Computed values

According to r²SCAN, Ba2IrGe2 (C2/m) has a C44 of 15.4 GPa, a C55 of 21.5 GPa, a C66 of 25.2 GPa, a C15 of 8.2 GPa, a C25 of 2.9 GPa and a C35 of -6.5 GPa.
At the r²SCAN level, Al3AgLa (No. 119) shows a bulk modulus K of 79 GPa.
At the r2SCAN+rVV10 level, Ba2OBrF (P3m1) shows a formation energy from the elements of -3.21 eV per atom.
According to r²SCAN, Ga12Co6Ca (No. 166) has a minimum cobalt–gallium bond distance d_min of 2.37 Å and a minimum calcium–gallium bond distance d_min of 3.20 Å.